Compound, Space group, Method, Volume [Å^3/atom]
PbGeS₂, "P2₁/c, monoclinic", r2SCAN, 25
GaNi₃Pr₂, "R-3m, rhombohedral", PBEsol, 17
Bi₂Sr₂O₂Te₃, "C2/m, monoclinic", r2SCAN, 29
Sc3InS6, R3, r2SCAN+rVV10, 21